DFT results

- rhombohedral MgLaPt₄Al₂ intermetallic (space group R3̄m, #166), neutral point defect Ptᵢ, calculated in a cell of 32 atoms: hybrid DFT (HSE06) near-Fermi-level density of states (DOS, window half-width ≈ 0.4 eV) 0.318 states/eV per atom
- trigonal Ti₃Ta₄SiC₄ (space group P3m1, #156), point defect Hf(Ta) (site 1 of 4), on 1 of 16 sublattice sites: hybrid DFT (HSE06) near-Fermi-level density of states (DOS, window half-width ≈ 0.4 eV) 0.326 states/eV per atom
- Ca3Cu3Zn8 (space group C2/m), Ga substituting for Zn (5-fold site), 1 in 16: DFT-PBEsol near-Fermi-level density of states (DOS, window half-width ≈ 0.4 eV) 0.420 states/eV per atom
- Sr2Pt4NiGe3 (space group P-4m2), Ga substituting for Pt (site 2 of 3), 25% Ga: optB86b-vdW near-Fermi-level density of states (DOS, window half-width ≈ 0.4 eV) 0.684 states/eV per atom
- tetragonal ordered In₂.₅Ga₀.₅S₄ (space group I4̄, #82), neutral point defect Inᵢ, calculated in a cell of 28 atoms: hybrid DFT (HSE06) near-Fermi-level density of states (DOS, window half-width ≈ 0.4 eV) 0.183 states/eV per atom
- monoclinic Ca₃La₃Pd₄ intermetallic (space group C2, #5): r²SCAN+SOC near-Fermi-level density of states (DOS, window half-width ≈ 0.4 eV) 0.727 states/eV per atom
- tetragonal FePd₂Au intermetallic (space group P4/mmm, #123): AM05 near-Fermi-level density of states (DOS, window half-width ≈ 0.4 eV) 0.712 states/eV per atom, spin polarization ratio near the Fermi energy -53.17 %, max. atomic spin moment m_s 3.014 Bohr magnetons
- Ti4NbMo3C4 (space group R3m), neutral C vacancy (next to 2 Mo, 1 Nb and 3 Ti), 24-atom cell: HISS near-Fermi-level density of states (DOS, window half-width ≈ 0.4 eV) 0.488 states/eV per atom
- tetragonal Ta₂FeIr₂NiZn₂ (space group P4̄m2, #115): DFT (r2SCAN) near-Fermi-level density of states (DOS, window half-width ≈ 0.4 eV) 0.435 states/eV per atom
- tetragonal HgPbTe₂ (mercury lead telluride) (space group P4/mmm, #123): SCAN+rVV10 (remark: doubtful) near-Fermi-level density of states (DOS, window half-width ≈ 0.4 eV) 0.448 states/eV per atom
- monoclinic Au₂Zn₂Al intermetallic (space group P2/c, #13): hybrid DFT (HSE06) near-Fermi-level density of states (DOS, window half-width ≈ 0.4 eV) 0.252 states/eV per atom
- Y2PtSi3 (space group P6/mmm): DFT (LDA) near-Fermi-level density of states (DOS, window half-width ≈ 0.4 eV) 0.341 states/eV per atom
- tetragonal Ba₂IrZnN (barium iridium zinc nitride) (space group P4/mmm, #123), point defect Cu(Zn), dopant: Cu, 25%: hybrid DFT (HSE06) near-Fermi-level density of states (DOS, window half-width ≈ 0.4 eV) 0.393 states/eV per atom
- orthorhombic Sr₅Tl₃ intermetallic (space group Fmmm, #69): DFT (r2SCAN) near-Fermi-level density of states (DOS, window half-width ≈ 0.4 eV) 1.019 states/eV per atom
- SrMg4Zn (space group Pmma), neutral Mg vacancy (next to 8 Mg, 2 Sr and 2 Zn), 24-atom cell: DFT (r2SCAN) near-Fermi-level density of states (DOS, window half-width ≈ 0.4 eV) 0.474 states/eV per atom
- rhombohedral V₃Mo₄ intermetallic (space group R3̄, #148), point defect Re(Mo) (next to 2 Mo and 6 V), on 1 of 16 sublattice sites: DFT-PBEsol near-Fermi-level density of states (DOS, window half-width ≈ 0.4 eV) 0.677 states/eV per atom
- orthorhombic Ba₃Au intermetallic (space group Cmcm, #63), neutral point defect V(Au), calculated in a cell of 24 atoms: r²SCAN+SOC near-Fermi-level density of states (DOS, window half-width ≈ 0.4 eV) 1.245 states/eV per atom
- hexagonal Mg₁₄YMn intermetallic (space group P6̄m2, #187): BEEF-vdW near-Fermi-level density of states (DOS, window half-width ≈ 0.4 eV) 0.567 states/eV per atom, spin polarization ratio near the Fermi energy -14.57 %, max. atomic spin moment m_s 3.872 Bohr magnetons
- tetragonal Fe₂Pt₂PdNi₃ intermetallic (space group P4mm, #99): DFT (r2SCAN) near-Fermi-level density of states (DOS, window half-width ≈ 0.4 eV) 0.688 states/eV per atom, spin polarization ratio near the Fermi energy -55.23 %, max. atomic spin moment m_s 3.363 Bohr magnetons
- LuMoO4 (space group C2/c), Zr substituting for Lu, 1 in 4: DFT (r2SCAN) near-Fermi-level density of states (DOS, window half-width ≈ 0.4 eV) 0.160 states/eV per atom, spin polarization ratio near the Fermi energy 95.31 %, total spin magnetic moment of the cell 5 Bohr magnetons, max. atomic spin moment m_s 0.675 Bohr magnetons
- tetragonal BaLaO (barium lanthanum oxide) (space group P4/nmm, #129), point defect S(O), on 1 of 8 sublattice sites: DFT-PBEsol (remark: doubtful: it relaxed to a cell whose proportions differ from the given one's by over 8%) near-Fermi-level density of states (DOS, window half-width ≈ 0.4 eV) 1.224 states/eV per atom
- trigonal Ta₂WMoC₄ (tantalum tungsten molybdenum carbide) (space group P3m1, #156): hybrid DFT (HSE06) near-Fermi-level density of states (DOS, window half-width ≈ 0.4 eV) 0.363 states/eV per atom
- monoclinic V₁₆SiC₄ (space group C2/m, #12): DFT-PBEsol near-Fermi-level density of states (DOS, window half-width ≈ 0.4 eV) 0.793 states/eV per atom
- tetragonal Ti₆C₂O (space group P4₂/mnm, #136): OFR2 near-Fermi-level density of states (DOS, window half-width ≈ 0.4 eV) 0.556 states/eV per atom